Computed values

Compound & Space group & Functional & Result \\
\hline
trigonal GeS$_2$Y$_3$ & P$\bar{3}$m1 & DFT-r2SCAN & mean Bader basin volume V$_{Bader}$ of Y 15.7 Å^3; mean Bader basin volume V$_{Bader}$ of Ge 32.6 Å^3; mean Bader basin volume V$_{Bader}$ of S 28.7 Å^3 \\
orthorhombic HfLiS$_4$Sc & Imma & DFT-r2SCAN & mean Bader basin volume V$_{Bader}$ of Li 3.7 Å^3; mean Bader basin volume V$_{Bader}$ of Sc 10.1 Å^3; mean Bader basin volume V$_{Bader}$ of Hf 12.2 Å^3; mean Bader basin volume V$_{Bader}$ of S 30.6 Å^3 \\
monoclinic H$_5$NaO$_6$P$_2$ & Cc & DFT-r2SCAN & mean Bader basin volume V$_{Bader}$ of Na 8.5 Å^3; mean Bader basin volume V$_{Bader}$ of H 4.4 Å^3; mean Bader basin volume V$_{Bader}$ of P 3.6 Å^3; mean Bader basin volume V$_{Bader}$ of O 17.5 Å^3 \\
Ba3SrO4 & Pm-3m & DFT-r2SCAN & mean Bader basin volume V$_{Bader}$ of Ba 24.3 Å^3; mean Bader basin volume V$_{Bader}$ of Sr 18.9 Å^3; mean Bader basin volume V$_{Bader}$ of O 17.8 Å^3 \\
cubic Ag$_6$ClO$_8$Y & Fm$\bar{3}$m & DFT-r2SCAN & mean Bader basin volume V$_{Bader}$ of Ag 16.9 Å^3; mean Bader basin volume V$_{Bader}$ of Y 12.2 Å^3; mean Bader basin volume V$_{Bader}$ of Cl 32.4 Å^3; mean Bader basin volume V$_{Bader}$ of O 12.0 Å^3 \\
orthorhombic MgNi$_2$O$_4$ & Cmcm & r²SCAN+U & mean Bader basin volume V$_{Bader}$ of Mg 4.7 Å^3; mean Bader basin volume V$_{Bader}$ of Ni 7.4 Å^3; mean Bader basin volume V$_{Bader}$ of O 10.8 Å^3 \\
rhombohedral OS$_3$Sc$_8$Se$_4$ & R$\bar{3}$m & DFT-r2SCAN & mean Bader basin volume V$_{Bader}$ of Sc 11.1 Å^3; mean Bader basin volume V$_{Bader}$ of O 15.1 Å^3; mean Bader basin volume V$_{Bader}$ of Se 28.5 Å^3; mean Bader basin volume V$_{Bader}$ of S 24.2 Å^3 \\
C6H4O2NBr & P-1 & r²SCAN+rVV10 & mean Bader basin volume V$_{Bader}$ of C 10.2 Å^3; mean Bader basin volume V$_{Bader}$ of H 5.7 Å^3; mean Bader basin volume V$_{Bader}$ of O 15.9 Å^3; mean Bader basin volume V$_{Bader}$ of N 7.0 Å^3; mean Bader basin volume V$_{Bader}$ of Br 34.5 Å^3 \\
rhombohedral Al$_2$C$_3$Zr$_5$ & R$\bar{3}$m & DFT-r2SCAN & mean Bader basin volume V$_{Bader}$ of Zr 13.9 Å^3; mean Bader basin volume V$_{Bader}$ of Al 26.3 Å^3; mean Bader basin volume V$_{Bader}$ of C 14.6 Å^3 \\
tetragonal Ca$_2$Ge$_4$PtRh$_3$ & P$\bar{4}$m2 & DFT-r2SCAN & mean Bader basin volume V$_{Bader}$ of Ca 13.3 Å^3; mean Bader basin volume V$_{Bader}$ of Rh 21.0 Å^3; mean Bader basin volume V$_{Bader}$ of Pt 22.6 Å^3; mean Bader basin volume V$_{Bader}$ of Ge 16.8 Å^3 \\
tetragonal BiCu$_2$GdO$_2$S$_2$ & P4mm & DFT-r2SCAN & mean Bader basin volume V$_{Bader}$ of Gd 15.0 Å^3; mean Bader basin volume V$_{Bader}$ of Bi 18.4 Å^3; mean Bader basin volume V$_{Bader}$ of Cu 12.2 Å^3; mean Bader basin volume V$_{Bader}$ of O 12.1 Å^3; mean Bader basin volume V$_{Bader}$ of S 21.9 Å^3 \\
cubic CoHfIrZr & F$\bar{4}$3m & DFT-r2SCAN & mean Bader basin volume V$_{Bader}$ of Hf 13.4 Å^3; mean Bader basin volume V$_{Bader}$ of Zr 13.1 Å^3; mean Bader basin volume V$_{Bader}$ of Co 16.1 Å^3; mean Bader basin volume V$_{Bader}$ of Ir 25.7 Å^3 \\
Sr2RhAgN & P4/mmm & DFT-r2SCAN & mean Bader basin volume V$_{Bader}$ of Sr 19.1 Å^3; mean Bader basin volume V$_{Bader}$ of Rh 26.2 Å^3; mean Bader basin volume V$_{Bader}$ of Ag 33.5 Å^3; mean Bader basin volume V$_{Bader}$ of N 13.3 Å^3 \\
monoclinic LiRbSnTe$_2$ & C2/m & r²SCAN+rVV10 & mean Bader basin volume V$_{Bader}$ of Rb 30.7 Å^3; mean Bader basin volume V$_{Bader}$ of Li 3.9 Å^3; mean Bader basin volume V$_{Bader}$ of Sn 32.1 Å^3; mean Bader basin volume V$_{Bader}$ of Te 52.0 Å^3 \\
orthorhombic AsPSc$_3$ & Pmmn & DFT-r2SCAN & mean Bader basin volume V$_{Bader}$ of Sc 12.8 Å^3; mean Bader basin volume V$_{Bader}$ of As 32.8 Å^3; mean Bader basin volume V$_{Bader}$ of P 28.7 Å^3 \\
AgScTe2 & R-3m & r²SCAN+rVV10 & mean Bader basin volume V$_{Bader}$ of Ag 20.3 Å^3; mean Bader basin volume V$_{Bader}$ of Sc 12.0 Å^3; mean Bader basin volume V$_{Bader}$ of Te 36.6 Å^3 \\